Sr(VO)2(AsO4)2 (P2_12_12_1, orthorhombic) by HSE06 hybrid DFT => sizes of the largest moments within atomic spheres (V) 0.75 μB, sizes of the largest moments within atomic spheres (O) 0.11 μB
CaIrTeO6 (P-31c) by HSE06 hybrid DFT => sizes of the largest moments within atomic spheres (Ir) 0.49 μB, sizes of the largest moments within atomic spheres (O) 0.12 μB
ZnNi2O4 (I41/amd) by HSE06 hybrid DFT => sizes of the largest moments within atomic spheres (Ni) 0.88 μB
MgMn2O4 (Cm) by HSE06 hybrid DFT => sizes of the largest moments within atomic spheres (Mn) 3.97 μB, sizes of the largest moments within atomic spheres (O) 0.13 μB